First-principles data

When the (010) surface of Ir3B2 [Fdd2] (12.0 Å film) is calculated with DFT-LDA (remark: doubtful: it includes the strain energy of another functional's geometry), the E_surf is 3.14 J m-2. We ran DFT (PBEsol) on NbMo5 [#12] and found that its lowest q = 0 optical phonon frequency ν_opt (minus sign if imaginary) is 169.5 cm-1. When MgHg2S3 [#36] is calculated with DFT (PBEsol), the bulk modulus B is 59 GPa. When Tl2MnCl6 [Fm-3m] is calculated with HSE06 hybrid DFT, the net magnetic moment μ is 0.33 Bohr magnetons per atom.